First-principles data

A Ga atom (bonded to 3 C, and to N of the surface) of intact adsorbed GaEt3 on NH<sub>2</sub>/H-terminated Si(100)-(2×1) (one of each per dimer, all NH<sub>2</sub> on the same side of the dimer row) (coverage 0.85 per nm²) was studied in r²SCAN ΔSCF on r²SCAN+rVV10 geometries (remark: not checked against measurements), where its core-level Ga 2p3/2 binding-energy shift (relative to Ga bonded to 3 C in gaseous GaEt3) equals -2.77 eV, its initial-state part of the Ga 2p3/2 shift (relative to Ga bonded to 3 C in gaseous GaEt3) equals -1.35 eV and its final-state (screening) part of the Ga 2p3/2 shift (relative to Ga bonded to 3 C in gaseous GaEt3) equals -1.42 eV.
A surface Zr atom (bonded to 5 O, and to O of the adsorbate; 1.0 Å below the adsorbate-free surface's top heavy atom) beside intact adsorbed acetone on clean (-111) face of ZrO<sub>2</sub> in the monoclinic phase (coverage 0.75 per nm²) was studied in r²SCAN ΔSCF on r²SCAN+rVV10 geometries (remark: its lab check passed, but had no case like this; its calibration, in a metal, may not carry over; a bond of the surface opens; less sure for a transition metal in a compound), where its core-level Zr 3d5/2 binding energy (from the vacuum level of the adsorbate-free surface, calibrated to one measured line) equals 186.45 eV.
The reaction F* + SiF3* → SiF4 (ligand's removal by a reducing agent's fragment; following SiF4 → SiF3* + F*; the grafted Si is bonded to three Ta of the surface) on bare Ta(110) (1.23 nm² cell) was studied in r²SCAN+rVV10 (remark: not checked against measurements), where its activation barrier equals 1.17 eV.
the reaction vtms* → Si(CH3)3* + CH2CH* on Al/Cu-terminated η2-CuAl(001) (axes b < c < a) (vtms: vinyltrimethylsilane, SiC5H12) was studied in r²SCAN+rVV10//rev-vdW-DF2 (remark: the same calculation in rev-vdW-DF2 missed its lab check), where its activation barrier from the adsorbed reactant equals 1.77 eV and its energy of the transition state relative to the gas-phase reactant equals 0.10 eV.
Hf<sub>Ga</sub>-V<sub>Ga</sub> in β-Ga<sub>2</sub>O<sub>3</sub> (on the Ga site with 4 O neighbours at a mean 1.84 Å and the Ga site with 4 O neighbours at a mean 1.84 Å, net spin 2 μB at charge 0 and 1 μB at charge -1) was studied in r²SCAN (remark: it has rearranged away from the named sites; one charge is never the lowest (negative U); such barriers missed their lab check, and real ones can be far lower), where its classical capture barrier from the configuration-coordinate curves (electron capture at charge 0) equals 0.86 eV.
A C atom (in C6H13O3V; bonded to O and 2 C) of the adsorbed product of the step O-VO(OiPr)2* + H → O-VO(OiPr)(OCMe2)* + H2 (earlier: VO(OiPr)3 binds at O-H and loses OiPr as iPrOH) on silanol-terminated SiO<sub>2</sub> (α-cristobalite, (101) face) with 4.9 single ≡Si–OH sites per nm² (coverage 0.61 per nm²) was studied in r²SCAN+rVV10 (remark: the product may have lower forms), where its bond length C-O equals 1.23 Å, its bond length C-C equals 1.49 Å and its height above the adsorbate-free surface's top heavy atom equals 2.0 Å.
The etch step (*N)3SiF + H2O(g) → (*N)2SiF(OH) + *NH (H2O breaking the Si-N back bond) on β-Si<sub>3</sub>N<sub>4</sub>(10-10) slab capped with 4.5 NH<sub>2</sub>/nm² and 4.5 NH/nm² (1.32 nm² cell) was studied in HSE06-D3(BJ)//r²SCAN+rVV10 with a CCSD(T) cluster correction (remark: not checked against measurements), where its adsorption energy before reaction (negative if bound) equals -0.63 eV.
Within PBEsol ΔSCF on r²SCAN+rVV10 geometries, a C atom (bonded to 2 H, C and Si) of intact adsorbed (3-aminopropyl)triethoxysilane on bare Ru(0001) slab (coverage 0.63 per nm²) (remark: not checked against measurements) is found to have a core-level C 1s binding-energy shift (relative to C bonded to 2 H, C and Si in gaseous APTES, after adding the adsorbate-free surface's work function) of 0.12 eV.
Within r²SCAN, Ga<sub>Ge</sub>-V<sub>O</sub> in rutile GeO<sub>2</sub> (No. 136) (charge -1, atom: O with 2 Ge at 1.86 to 1.87 Å and 1 Ga at 1.91 Å, 1.9 Å from the defect) (remark: the vacancy's electrons may be shared out unevenly) is found to have a Bader charge of O (ground state) of -1.30 e and a change in the Bader charge of O (from the perfect crystal) of -0.01 e.
An O atom (bonded to 1 In, 1 Ga and 1 Zn at 1.81 to 2.07 Å) in amorphous multicomponent oxide with In, Ga and Zn cations in a mole ratio of 2:3:1 (defect-free, quenched sample 8) was studied in r²SCAN (remark: such values missed their lab check; a learned potential made the glass), where its quadrupole coupling C_Q of ¹⁷O equals 4.32 MHz and its field-gradient asymmetry η equals 0.09.
Within r²SCAN, an O atom (bonded to 1 In and 2 Ga at 1.88 to 2.12 Å) in amorphous ternary oxide containing indium and gallium in a mole ratio of 2 to 1 (defect-free, quenched sample 7) (remark: such values missed their lab check; a learned potential made the glass) is found to have a quadrupole coupling C_Q of ¹⁷O of 3.79 MHz and a field-gradient asymmetry η of 0.87.
Within ωB97X-D3(BJ), the gas-phase ligand exchange MoO2(acac)2 + Al(CH3)2Cl → MoO2(acac)Cl + Al(acac)(CH3)2 (acac: acetylacetonate) is found to have a Mo-Cl distance (new bond in the first product) of 2.30 Å, a Mo-Cl Mayer bond order (new bond in the first product) of 0.99, a Hirshfeld charge on the Mo in the first product of 0.92 e, a Al-O distance (new bond in the second product) of 1.85 Å, a Al-O Mayer bond order (new bond in the second product) of 1.34 and a Hirshfeld charge on the Al in the second product of 0.50 e.